Calculated properties

Compound	Case	Theory	Remark	Result
chlorine adatom on phosphorus-precovered rhodium (211) (3.7 × 10¹⁴ P atoms/cm²)	A = 1.07 nm²	rev-vdW-DF2	-	closest Cl(ads)–Rh(surf) contact 2.37 angstrom
β-phase ZrF₄(100)	reaction Zr(CH3CN)* + CH3CN(g) → Zr(CH3CN)2* at a top Zr atom (originally bonded to 6 F), cell area 1.54 nm²	ωB97M-V//r²SCAN+rVV10	not checked against measurements	reaction energy of the ligand uptake step -1.01 eV
uncovered (110) face of tungsten	Ti atom (in C4H12N2Ti; bonded to 2 N, and to 3 W of the surface) of the adsorbed product of the step Ti(NMe2)3* → Ti(NMe2)2* + NMe2* (earlier: Ti(NMe2)4 dissociates at its bond to NMe2), coverage = 0.88/nm2	r²SCAN+rVV10	the product may have lower forms	min. Ti-N bond distance 1.94 angstrom; length of the longest titanium–nitrogen bond 2.08 angstrom; distance from Ti to the nearest surface W atom 2.63 angstrom; maximum Ti–W bond distance to the substrate 3.10 angstrom; vertical position with respect to the top non-H surface atom prior to adsorption 2.2 angstrom
NiCl₂ + CH₃SH → Ni(CH₃S)Cl + HCl (gas-phase protonolysis)	-	PW6B95-D3(BJ)//ωB97X-D3(BJ)	the same calculation in ωB97M-V missed its lab check on transition metals' reaction enthalpies	enthalpy change from reactants to products at 298 K 31.7 kJ mol⁻¹